Crystal  Space group  Method  Result
ZrTi$_7$N$_8$  Fm$\bar{3}$m, #225  r²SCAN  elastic constant (C11) 596 GPa; elastic constant (C12) 136 GPa; elastic constant (C44) 165 GPa
CoPdSe$_4$  P2/m, #10  r2SCAN+rVV10  states at the Fermi level 0.27 per eV per atom